crystal  symmetry  system  functional  remark  result
orthorhombic Ca2Au3Zn4Sn  C222  Ni_Au center (8-fold site), substituted fraction x = 1/9  PBEsol  -  density of states within about 0.4 eV of the Fermi energy 0.418 states/eV per atom
rhombohedral Zr2FeAl3  R-3m  -  r²SCAN  -  density of states within about 0.4 eV of the Fermi energy 0.711 states/eV per atom; spin polarization around the Fermi energy 6.89 %; largest atomic spin magnetic moment 2.636 μB
Ca2Co3O8  C2/m  -  HSE06  -  density of states within about 0.4 eV of the Fermi energy 0.013 states/eV per atom; largest atomic spin magnetic moment 0.916 μB
CaPtSb  Pnma  -  PBEsol  -  density of states within about 0.4 eV of the Fermi energy 0.383 states/eV per atom
Sn4Si4C5Ge3  P1  neutral Si-on-C antisite (site 3 of 5), 32-atom cell  HSE12s  -  density of states within about 0.4 eV of the Fermi energy 0.075 states/eV per atom
tetragonal SrYGa4  I-4m2  -  HSE06  -  density of states within about 0.4 eV of the Fermi energy 0.448 states/eV per atom
rhombohedral Pd5Ni  R32  Co_Pd center (next to 3 Ni and 9 Pd), substituted fraction x = 1/20  PBEsol  -  density of states within about 0.4 eV of the Fermi energy 1.602 states/eV per atom; spin polarization around the Fermi energy -44.32 %; M_tot per cell 11.78 μB; largest atomic spin magnetic moment 2.195 μB
orthorhombic ordered Zr1.25Ti0.75N  Pmm2  Ti_Zr^{×} center (site 3 of 4), 36-atom supercell  r²SCAN  -  density of states within about 0.4 eV of the Fermi energy 0.502 states/eV per atom
MgTiIrRh  F-43m  neutral Ir vacancy, 32-atom cell  HSE06  -  density of states within about 0.4 eV of the Fermi energy 0.252 states/eV per atom
tetragonal La2FeIn8  P4/mmm  -  PBEsol  not the ground state  density of states within about 0.4 eV of the Fermi energy 0.627 states/eV per atom; spin polarization around the Fermi energy -31.37 %; largest atomic spin magnetic moment 1.652 μB
B2 ScPd  -  -  HSE06  -  density of states within about 0.4 eV of the Fermi energy 0.502 states/eV per atom
HfTi5NbN7  Imm2  -  PBEsol  -  density of states within about 0.4 eV of the Fermi energy 0.410 states/eV per atom; G_Hill 187.3 GPa; polycrystalline Young's modulus (Hill) 464.5 GPa; Poisson's ratio (Voigt–Reuss–Hill average) 0.240
trigonal Sn5Ge7  P3  Ga_Sn center (next to 1 Ge and 3 Sn), substituted fraction x = 1/15  HSE06  -  density of states within about 0.4 eV of the Fermi energy 0.114 states/eV per atom
trigonal AlB2 (aluminum diboride)  P-3m1  -  PBEsol  -  density of states within about 0.4 eV of the Fermi energy 0.122 states/eV per atom
triclinic TiNb3Mo2Al4  P1  -  MS-B86bl  -  density of states within about 0.4 eV of the Fermi energy 0.703 states/eV per atom
Co2NiCuAl4  Amm2  In substituting for Al (site 1 of 2), 1 in 16  PBEsol  -  density of states within about 0.4 eV of the Fermi energy 0.512 states/eV per atom
Hf2Pt3  Fmmm  -  SCAN  -  density of states within about 0.4 eV of the Fermi energy 0.430 states/eV per atom
Ta2NbSi3C6  P3m1  -  r2SCAN+SOC  -  density of states within about 0.4 eV of the Fermi energy 0.196 states/eV per atom
tetragonal FeRhSe2  P-4m2  Te_Se center, 6.25% Te substitution  rVV10  doubtful  density of states within about 0.4 eV of the Fermi energy 0.706 states/eV per atom; largest atomic spin magnetic moment 2.144 μB
Hf3ZrN2  P-3m1  -  optPBE-vdW  -  density of states within about 0.4 eV of the Fermi energy 0.676 states/eV per atom
hexagonal Nb4InSiC2  P-6m2  Nb_In^{×} center, 32-atom supercell  mBEEF  -  density of states within about 0.4 eV of the Fermi energy 0.428 states/eV per atom
NbCo2Te3  P21/m  neutral Te vacancy (next to 3 Co and 2 Nb), 24-atom cell  rVV10  -  density of states within about 0.4 eV of the Fermi energy 0.835 states/eV per atom; spin polarization around the Fermi energy -34.53 %; M_tot per cell 8.411 μB; largest atomic spin magnetic moment 1.267 μB
tetragonal RhCo8S8  I4/mmm  P_S center (5-fold site), substituted fraction x = 1/16  PBEsol  -  density of states within about 0.4 eV of the Fermi energy 0.483 states/eV per atom
tetragonal CaPt2AlGe  P4/nmm  Ge_Al^{×} center, 30-atom supercell  r²SCAN  -  density of states within about 0.4 eV of the Fermi energy 0.499 states/eV per atom
trigonal TaNb5C6  P-3m1  -  r²SCAN  -  density of states within about 0.4 eV of the Fermi energy 0.336 states/eV per atom
Yb2SnGe2  P4/mbm  -  SG4  -  density of states within about 0.4 eV of the Fermi energy 0.395 states/eV per atom
MAX-phase Zr2InN  -  Bi_In center, substituted fraction x = 1/8  r²SCAN  -  density of states within about 0.4 eV of the Fermi energy 0.406 states/eV per atom
Hf3ZrBi2P2  P3m1  Sb substituting for Bi (next to 6 Hf), 25% Sb  HSE06  -  density of states within about 0.4 eV of the Fermi energy 0.241 states/eV per atom
Ca2AgCu4As3  C222  -  optPBE-vdW  -  density of states within about 0.4 eV of the Fermi energy 0.301 states/eV per atom
orthorhombic ordered ScSe0.25S0.75  Cmmm  -  r²SCAN  -  density of states within about 0.4 eV of the Fermi energy 0.480 states/eV per atom
orthorhombic V13Mo3  Amm2  -  HSE06  -  density of states within about 0.4 eV of the Fermi energy 1.061 states/eV per atom
tetragonal La2Sc2Bi2P  I4/mmm  -  r2SCAN+SOC  -  density of states within about 0.4 eV of the Fermi energy 0.866 states/eV per atom